DFT results

- CrNiOF<sub>5</sub> (space group P1, no. 1): r²SCAN+U total magnetic moment per atom 0.00 μ_B/atom
- GaBH<sub>4</sub>Cl<sub>2</sub> (space group P2<sub>1</sub>/m, no. 11): r²SCAN+D4 total magnetic moment per atom 0.00 μ_B/atom
- Au2In2Bi (space group P63/mmc): r2SCAN meta-GGA total magnetic moment per atom 0.00 μ_B/atom
- ZnRuMg<sub>2</sub> (space group Fm-3m, no. 225): r2SCAN meta-GGA total magnetic moment per atom 0.00 μ_B/atom
- ScIr2Si2 (space group P21/c): r2SCAN meta-GGA total magnetic moment per atom 0.00 μ_B/atom
- Pb<sub>2</sub>Li<sub>7</sub> (space group P-3m1, no. 164): GGA-PBE total magnetic moment per atom 0.00 μ_B/atom
- AlFeNaF<sub>7</sub> (space group Imma, no. 74): r²SCAN+U total magnetic moment per atom 0.00 μ_B/atom
- VMnF<sub>5</sub> (space group C2/c, no. 15): r²SCAN+U total magnetic moment per atom 1.00 μ_B/atom
- Zn<sub>2</sub>AgPd<sub>3</sub>Te<sub>2</sub> (space group Pmma, no. 51): r²SCAN+rVV10 total magnetic moment per atom 0.00 μ_B/atom
- La<sub>2</sub>CI<sub>2</sub> (space group R-3m, no. 166): r²SCAN+D4 total magnetic moment per atom 0.00 μ_B/atom
- InMg<sub>2</sub>NaTe<sub>4</sub> (space group Pc, no. 7): r²SCAN+rVV10 total magnetic moment per atom 0.00 μ_B/atom
- IrNiCa<sub>2</sub>I (space group P-6m2, no. 187): r2SCAN meta-GGA total magnetic moment per atom 0.03 μ_B/atom
- ScBC (space group P6<sub>3</sub>/mmc, no. 194): r²SCAN+rVV10 total magnetic moment per atom 0.00 μ_B/atom
- ThPt5Sn (space group R-3m): GGA-PBEsol total magnetic moment per atom 0.00 μ_B/atom
- PbC<sub>8</sub>Bi (space group Pmmm, no. 47): r²SCAN+rVV10 (remark: the magnetic order is undecided) total magnetic moment per atom 0.00 μ_B/atom
- MoSrBa<sub>2</sub>O<sub>6</sub> (space group I4/m, no. 87): HSE06 hybrid DFT total magnetic moment per atom 0.00 μ_B/atom